Calculated properties

In₂NTi₆ (P-3m1) was studied in r2SCAN, where its volume equals 16.2 Å³ per atom. Within r²SCAN+rVV10, Ag₃Au₂ (R-3m) (lattice fixed to that of Ni₂Ag₃) is found to have an electronic DOS in a window of about ±0.2 eV centered on the Fermi energy of 0.233 states/eV per atom.